PBE+D3(BJ) run on BiScSeTe2 [R3m] finished: electron band mass = 0.63 m₀
rSCAN run on cubic Sr2GaNbO6 (strontium gallium niobium oxide) [Fm-3m] (remark: doubtful) finished: electron band mass = 1.27 m₀
PBE run on trigonal SnSi4C5 [P3m1] finished: electron band mass = 0.36 m₀
PW91 run on Sn9Ge3O16 [C222] finished: electron band mass = 0.32 m₀
r2SCAN+rVV10 run on Ga2Al2GeO8 [C2/m], +1% uniaxial strain along [010], other dimensions held finished: electron band mass = 0.34 m₀
PBE run on monoclinic SnCa2TeO6 [C2/m], +1.5% biaxial strain in the (001) plane finished: electron band mass = 0.45 m₀
PBEsol run on trigonal MgCdZn8O10 (magnesium cadmium zinc oxide) [P3m1], +2% uniaxial strain along [1-100], other dimensions held (remark: doubtful: the gap is so narrow that the bands may be inverted) finished: electron band mass = 0.14 m₀
PBE run on rhombohedral zinc silicon nitride [R3m] finished: electron band mass = 0.23 m₀